First-principles data

tetragonal ordered In₀.₅Al₀.₅N (I4̄2d), (110) slab, slab thickness = 10.1 Å; PBE0@PBE; ionization potential: 6.5 eV
trigonal vanadium(IV) selenide (VSe₂) (P3̄m1); DFT-LDA (remark: not the ground state); density of states within about 0.2 eV of the Fermi level: 0.796 states/eV per atom; mean Fermi velocity: 3.074 10⁵ m/s; largest spin moment on one atom: 0.000 μB
Al2TeSe (R3m), sheet, 3 layers; r²SCAN+D3(BJ); computed band gap: 1.4 eV
trigonal ordered Ga₀.₅Al₀.₅Te (P3m1), isolated sheet, layer count 1; r²SCAN+D3(BJ); mean distance to the nearest neighbour: 2.572 Å; height between the outermost atoms: 5.000 Å; lattice constant a: 4.072 Å
VNbO4 (I41md), (110) surface, 9.4 Å film; DFT (PBE); net magnetic moment: 0.3 μB per atom
cubic BiAuNi₂ (Fm3̄m), (110) slab, slab thickness = 6.7 Å; PET-MAD-S 1.6 (machine-learned potential); surface energy: 0.7 J/m²
cotunnite-type plumbous fluoride, (001) slab, slab thickness = 7.6 Å; DFT (PBEsol); ionization potential: 6.4 eV
Fe2Co3Al (P4/mmm); EAM (force field); volume: 12 Å³ per atom